Computed values

Calculations on rhombohedral BN4SbSi (R3) with MS0 yield a hole effective mass (harmonic mean over directions) of 1.545 m_e.

With DFT-PBEsol, we obtain for cubic Mg3HgO4 (magnesium mercury oxide) (P-43m) a hole effective mass (harmonic mean over directions) of 1.215 m_e, a Hill-averaged shear modulus G_H of 33.27 GPa, a VRH-averaged elastic modulus E of 90.84 GPa, a stiffness matrix element C11 of 134.7 GPa and a stiffness matrix element C12 of 101.2 GPa.

Calculations on trigonal NaIrTe2 (sodium iridium telluride) (P-3m1) with PBEsol+SOC yield a hole effective mass (harmonic mean over directions) of 0.683 m_e.

With DFT (LDA), we obtain for BaSrPBr (R3m) (remark: doubtful) a hole effective mass (harmonic mean over directions) of 2.274 m_e.

Calculations on Mg2HgZn3O6 (P3m1) with r2SCAN+rVV10 (remark: doubtful: the gap is so narrow that the bands may be inverted) yield a hole effective mass (harmonic mean over directions) of 0.555 m_e.

Calculations on trigonal BaO18Si8Sr (P312) with DFT-r2SCAN yield a hole effective mass (harmonic mean over directions) of 2.026 m_e, a largest normal-mode wavenumber at the simulation cell's Brillouin-zone center of 1179 cm⁻¹ and an energy relative to the composition-weighted average of BaSi4O9 and SrSi4O9 in their P-6c2 forms of 1.641 meV atom⁻¹.

With DFT-r2SCAN, we obtain for monoclinic Cd2P3SbSn2 (C2) a hole effective mass (harmonic mean over directions) of 0.107 m_e.

Calculations on GaAl2As2Sb (Cm) with DFT-r2SCAN yield a hole effective mass (harmonic mean over directions) of 0.200 m_e.

Calculations on trigonal Mg2VI6 (magnesium vanadium iodide) (P-31m) with rVV10 (remark: doubtful) yield a hole effective mass (harmonic mean over directions) of 2.107 m_e.

With DFT-r2SCAN, we obtain for Ba2ZrGeO6 (P4/mmm) (remark: doubtful) a hole effective mass (harmonic mean over directions) of 1.290 m_e.

With HLE17, we obtain for tetragonal SrHgF4 (strontium mercury fluoride) (P4/nmm) (2/2 superlattice) a hole effective mass (harmonic mean over directions) of 3.416 m_e.

With DFT (LDA), we obtain for tetragonal AgBeNaSe4Si (I-4) (remark: doubtful) a hole effective mass (harmonic mean over directions) of 1.089 m_e.

With DFT-HSE06, we obtain for monoclinic Gd2O7Si2 (C2/m) (remark: doubtful) a hole effective mass (harmonic mean over directions) of 2.272 m_e.

With DFT-PBEsol, we obtain for rhombohedral F2La2OSe (R-3m) a hole effective mass (harmonic mean over directions) of 1.179 m_e, a Hill-averaged shear modulus G_H of 47.34 GPa, a VRH-averaged elastic modulus E of 122.6 GPa, a stiffness matrix element C11 of 173.5 GPa and a stiffness matrix element C12 of 82.63 GPa.

With DFT-PBEsol, we obtain for tetragonal ILaO4Y2 (P4/mmm) (remark: doubtful) a hole effective mass (harmonic mean over directions) of 1.466 m_e.

Calculations on monoclinic K-Rb-Li-Bi compound KRb3Li2Bi2 (Pm) with HISS yield a hole effective mass (harmonic mean over directions) of 1.972 m_e, a Hill-averaged shear modulus G_H of 6.93 GPa, a VRH-averaged elastic modulus E of 17.63 GPa, a largest normal-mode wavenumber at the simulation cell's Brillouin-zone center of 421.2 cm⁻¹, an energy relative to the composition-weighted average of Rb2LiBi and K2LiBi in their Cmcm forms of 2.086 meV atom⁻¹ and a Poisson's ratio ν_H in the Hill approximation of 0.272.